Calculated properties

transition-state theory on optB88-vdW//r2SCAN+rVV10 gives the reaction C4H7O2* + H* → nPrCOOH at a full inhibitor layer of butanoic acid (bound by nPrCOOH + OH* → C4H7O2* + H2O; 4.5 per nm²) on amorphous Al2O3 with 7.2 OH/nm² (1.11 nm² cell) (remark: r2SCAN+rVV10 missed its lab check on layers' densities and losses; one patch of a glass that a learned potential made; other bonds change too; the loss may only thin the layer; the slab has a lower form) a log10 of the net rate per site in s⁻¹ at 150 °C, ignoring competing reactions of -11.1, a log10 of the net rate per site in s⁻¹ at 250 °C, ignoring competing reactions of -5.3, a log10 of the net rate per site in s⁻¹ at 350 °C, ignoring competing reactions of -1.3 and a log10 of the net rate per site in s⁻¹ at 450 °C, ignoring competing reactions of 1.5. transition-state theory on optB88-vdW//r2SCAN+rVV10 gives the reaction Ru(tmm)(CO)3 → Ru(tmm)(CO)2* + CO (Ru(tmm)(CO)3 = tricarbonyl(trimethylenemethane)ruthenium) at a full inhibitor layer of (dimethylamino)trimethylsilane (bound by SiMe3(NMe2) + H* → SiC3H9* + C2H7N; 2.8 per nm²) on Cu2O(100) with 5.6 bridging OH per 100 Å² (model for the native oxide on copper) (1.43 nm² cell, gas at 10 Pa) (remark: not checked against measurements; from a constrained structure, not a true saddle; the final products' energy is unknown; with estimated vibrations) a log10 of the net rate per site in s⁻¹ at 150 °C, ignoring competing reactions of -42.9, a log10 of the net rate per site in s⁻¹ at 250 °C, ignoring competing reactions of -34.9 and a log10 of the net rate per site in s⁻¹ at 350 °C, ignoring competing reactions of -29.5. transition-state theory on optB88-vdW//r2SCAN+rVV10 predicts that the reaction [C4H7O]* + Mo(PhEt)2 → [C4H7O]Mo(PhEt)* + PhEt (Mo(PhEt)2 = bis(ethylbenzene)molybdenum) at a full inhibitor layer of butanal (bound by butanal → C4H7O* + ½ H2; 5.6 per nm²), less one molecule per cell, on clean TiN(100) surface (1.78 nm² cell, gas at 10 Pa) (remark: not checked against measurements; from a constrained structure, not a true saddle; the true top may be higher; with estimated vibrations) has a log10 of the net rate per site in s⁻¹ at 150 °C, ignoring competing reactions of -11.9, a log10 of the net rate per site in s⁻¹ at 250 °C, ignoring competing reactions of -9.4 and a log10 of the net rate per site in s⁻¹ at 350 °C, ignoring competing reactions of -7.7. transition-state theory on r2SCAN+rVV10 gives the reaction [C2H3O2]* + Ru(dmbd)(CO)3 → [C2H3O2]Ru(dmbd)(CO)2* + CO (Ru(dmbd)(CO)3 = tricarbonyl(2,3-dimethylbutadiene)ruthenium) at a full inhibitor layer of acetic acid (bound by AcOH → C2H3O2* + ½ H2; 6.7 per nm²), less one molecule per cell, on clean copper (111) surface (1.48 nm² cell, gas at 10 Pa) (remark: not checked against measurements; an unconfirmed saddle; with estimated vibrations) a log10 of the net rate per site in s⁻¹ at 150 °C, ignoring competing reactions of -22.2, a log10 of the net rate per site in s⁻¹ at 250 °C, ignoring competing reactions of -18.6 and a log10 of the net rate per site in s⁻¹ at 350 °C, ignoring competing reactions of -16.2. transition-state theory on optB88-vdW//r2SCAN+rVV10 gives the reaction WF6 → WF5* + F* at a full inhibitor layer of acetic acid (bound by AcOH + NH2* → C2H3O2* + NH3; 4.3 per nm²) on amorphous Si3N4 film surface with NH2 and NH site densities of 4.3 and 4.3 nm⁻², respectively (1.16 nm² cell, gas at 10 Pa) (remark: not checked against measurements; its edge-sharing tetrahedra may be unusually reactive; one patch of a glass that a learned potential made; the product can fall back, so it assumes a further step that takes 1 s; the slab has a lower form; with estimated vibrations) a log10 of the net rate per site in s⁻¹ at 250 °C, ignoring competing reactions of -4.6, a log10 of the net rate per site in s⁻¹ at 400 °C, ignoring competing reactions of -6.3 and a log10 of the net rate per site in s⁻¹ at 550 °C, ignoring competing reactions of -7.4. transition-state theory on r2SCAN+rVV10 gives the reaction O-H* + MoCl5 → O-MoCl4* + HCl at a full inhibitor layer of (dimethylamino)trimethylsilane (bound by SiMe3(NMe2) + H* → SiC3H9* + C2H7N; 2.8 per nm²), less one molecule per cell, on amorphous SiO2 with 4.1 OH/nm² (1.45 nm² cell, gas at 10 Pa) (remark: not checked against measurements; one patch of a glass that a learned potential made; the slab has a lower form; with estimated vibrations) a log10 of the net rate per site in s⁻¹ at 250 °C, ignoring competing reactions of -2.1, a log10 of the net rate per site in s⁻¹ at 400 °C, ignoring competing reactions of -1.8 and a log10 of the net rate per site in s⁻¹ at 550 °C, ignoring competing reactions of -1.5. transition-state theory on r2SCAN+rVV10 predicts that the reaction [C4H7O]* + Hf(MeCp)2Me(OMe) → Me* + [C4H7O]Hf(MeCp)2(OMe)* (Hf(MeCp)2Me(OMe) = methoxo(methyl)bis(methylcyclopentadienyl)hafnium) at a full inhibitor layer of butanal (bound by butanal → C4H7O* + ½ H2; 3.8 per nm²), less one molecule per cell, on clean ruthenium (0001) surface (1.57 nm² cell, gas at 10 Pa) (remark: not checked against measurements; an unconfirmed saddle; the product can fall back, so it assumes a further step that takes 1 s; with estimated vibrations) has a log10 of the net rate per site in s⁻¹ at 150 °C, ignoring competing reactions of 0.8, a log10 of the net rate per site in s⁻¹ at 250 °C, ignoring competing reactions of -0.8 and a log10 of the net rate per site in s⁻¹ at 350 °C, ignoring competing reactions of -3.4. transition-state theory on rev-vdW-DF2//r2SCAN+rVV10 predicts that the reaction HfCl4 → HfCl3* + Cl* at a full inhibitor layer of tris(dimethylamino)(methyl)silane (bound by SiMe(NMe2)3 → SiC5H15N2* + C2H6N*; 1.3 per nm²) on bare W(110) (1.48 nm² cell, gas at 10 Pa) (remark: not checked against measurements; a higher saddle may lie on the way; a product has no bond to the surface, and might desorb; from a constrained structure, not a true saddle; other bonds change too; the inhibitors move aside, over an unknown barrier; the top may be a constrained point on the way into the layer; with estimated vibrations) has a log10 of the net rate per site in s⁻¹ at 150 °C, ignoring competing reactions of -6.3, a log10 of the net rate per site in s⁻¹ at 250 °C, ignoring competing reactions of -5.4 and a log10 of the net rate per site in s⁻¹ at 350 °C, ignoring competing reactions of -4.8. transition-state theory on rev-vdW-DF2//r2SCAN+rVV10 predicts that the reaction O-H* + HfCl4 → O-HfCl3* + HCl on hydroxylated monoclinic HfO2(-111), with 2.3 terminal OH and 2.3 bridging OH per nm² (1.31 nm² cell, gas at 10 Pa) (remark: this method missed its lab check on sticking probabilities; the saddle may be that of another motion; with estimated vibrations) has a log10 of the net rate per site in s⁻¹ at 150 °C, ignoring competing reactions of 4.0, a log10 of the net rate per site in s⁻¹ at 250 °C, ignoring competing reactions of 4.1, a log10 of the net rate per site in s⁻¹ at 350 °C, ignoring competing reactions of 4.1 and a log10 of the net rate per site in s⁻¹ at 450 °C, ignoring competing reactions of 4.0. transition-state theory on ωB97M-V//r2SCAN+rVV10 gives the reaction O-[C4H12NSi]* + HfCl4 → O-HfCl3* + [C4H12NSi]Cl* at a full inhibitor layer of bis(dimethylamino)dimethylsilane (bound by SiMe2(NMe2)2 + H* → SiC4H12N* + C2H7N; 2.3 per nm²), less one molecule per cell, on hydroxylated (-111) surface of monoclinic ZrO2, with 4.5 bridging OH groups per nm² (1.33 nm² cell, gas at 10 Pa) (remark: not checked against measurements; the product can fall back, so it assumes a further step that takes 1 s; with estimated vibrations) a log10 of the net rate per site in s⁻¹ at 150 °C, ignoring competing reactions of -18.0, a log10 of the net rate per site in s⁻¹ at 250 °C, ignoring competing reactions of -14.5 and a log10 of the net rate per site in s⁻¹ at 350 °C, ignoring competing reactions of -12.2. transition-state theory on r2SCAN+rVV10 gives the reaction OH* + aniline → NHPh* + H2O on (0001)-oriented wurtzite ZnO with a hydroxyl-terminated surface carrying 5.6 bridged OH groups/nm² (1.08 nm² cell, gas at 10 Pa) (remark: this method missed its lab check on sticking probabilities; includes a rearrangement of the surface; no saddle was found; the polar slab has an unscreened field) a log10 of the net rate per site in s⁻¹ at 150 °C, ignoring competing reactions of 1.5, a log10 of the net rate per site in s⁻¹ at 250 °C, ignoring competing reactions of 4.1, a log10 of the net rate per site in s⁻¹ at 350 °C, ignoring competing reactions of 4.3 and a log10 of the net rate per site in s⁻¹ at 450 °C, ignoring competing reactions of 4.2. transition-state theory on ωB97M-V//r2SCAN+rVV10 gives the reaction C6H11O* + H2O → C6H12O + OH* at a full inhibitor layer of 3-hexyne (bound by hexyne + H* → C6H11*; 2.7 per nm²) on amorphous TiO2 with 4.1 OH/nm² (1.46 nm² cell, gas at 10 Pa) (remark: r2SCAN+rVV10 missed its lab check on layers' densities and losses; one patch of a glass that a learned potential made; the loss may only thin the layer) a log10 of the net rate per site in s⁻¹ at 150 °C, ignoring competing reactions of -1.1, a log10 of the net rate per site in s⁻¹ at 250 °C, ignoring competing reactions of -0.8, a log10 of the net rate per site in s⁻¹ at 350 °C, ignoring competing reactions of -0.6 and a log10 of the net rate per site in s⁻¹ at 450 °C, ignoring competing reactions of -0.4. transition-state theory on r2SCAN+rVV10 predicts that the reaction Hf(NMe2)4 → Hf(NMe2)3* + NMe2* (Hf(NMe2)4 = tetrakis(dimethylamido)hafnium) at a full inhibitor layer of aniline (bound by aniline → C6H6N* + ½ H2; 2.0 per nm²), less one molecule per cell, on clean cobalt (0001) surface (1.47 nm² cell, gas at 10 Pa) (remark: not checked against measurements; from a constrained structure, not a true saddle; the product can fall back, so it assumes a further step that takes 1 s; the top may be a constrained point on the way into the layer; with estimated vibrations) has a log10 of the net rate per site in s⁻¹ at 150 °C, ignoring competing reactions of 3.9, a log10 of the net rate per site in s⁻¹ at 250 °C, ignoring competing reactions of -0.1 and a log10 of the net rate per site in s⁻¹ at 350 °C, ignoring competing reactions of -3.1. transition-state theory on r2SCAN+rVV10 gives the reaction Ru(EtCp)2 → C14H17Ru* + H* (by C-H scission; Ru(EtCp)2 = bis(ethylcyclopentadienyl)ruthenium) at a full inhibitor layer of acetylacetone (enol) (bound by Hacac → C5H7O2* + ½ H2; 3.3 per nm²) on clean molybdenum (110) surface (1.54 nm² cell, gas at 10 Pa) (remark: not checked against measurements; assumes that the H is carried off; with estimated vibrations) a log10 of the net rate per site in s⁻¹ at 150 °C, ignoring competing reactions of -22.1, a log10 of the net rate per site in s⁻¹ at 250 °C, ignoring competing reactions of -18.2 and a log10 of the net rate per site in s⁻¹ at 350 °C, ignoring competing reactions of -15.5. transition-state theory on optB88-vdW//r2SCAN+rVV10 gives the reaction [C4H9S]* + HfCl4 → Cl* + [C4H9S]HfCl3 at a full inhibitor layer of butanethiol (bound by BuSH → C4H9S* + ½ H2; 5.4 per nm²), less one molecule per cell, on bare Pt(111) (1.67 nm² cell, gas at 10 Pa) (remark: not checked against measurements; no saddle was found; the products lie above the transition state; with estimated vibrations) a log10 of the net rate per site in s⁻¹ at 150 °C, ignoring competing reactions of -4.0, a log10 of the net rate per site in s⁻¹ at 250 °C, ignoring competing reactions of -2.0 and a log10 of the net rate per site in s⁻¹ at 350 °C, ignoring competing reactions of -0.7. transition-state theory on optB88-vdW//r2SCAN+rVV10 gives the reaction [C5H4N]* + Hf(NMe2)4 → NMe2* + [C5H4N]Hf(NMe2)3* (Hf(NMe2)4 = tetrakis(dimethylamido)hafnium) at a full inhibitor layer of pyridine (bound by pyridine → C5H4N* + H*; 3.8 per nm²) on clean TiSi2(001) with the C54 structure (1.57 nm² cell, gas at 10 Pa) (remark: not checked against measurements; from a constrained structure, not a true saddle; the final products' energy is unknown; the slab has a lower form; with estimated vibrations) a log10 of the net rate per site in s⁻¹ at 150 °C, ignoring competing reactions of -38.9, a log10 of the net rate per site in s⁻¹ at 250 °C, ignoring competing reactions of -32.8 and a log10 of the net rate per site in s⁻¹ at 350 °C, ignoring competing reactions of -28.7.